* clean anatase TiO₂(101) surface, ordered monolayer of the thiol C11H22S (R-SH → RS* + H*, R = undec-10-enyl, H* on a surface anion), 2-molecule cell, 5.17 molecules/nm²: r²SCAN+rVV10 on rev-vdW-DF2 geometries (remark: not checked against measurements; protons moved, so the layer isn't quite the equation's product) ΔE_rxn per molecule (vs uncoated surface + gas, negative if favourable) -1.65 eV